Calculated properties

LiGaSSe [Pmn21], Hg substituting for Ga, 1 in 8 / GGA-PBEsol (remark: doubtful: the moment doesn't fit the electron count, so bands are partly filled on this k-mesh) / calculated largest gap near E_F: 0.736 eV / calculated gap between the highest occupied and lowest unoccupied levels: 0.000 eV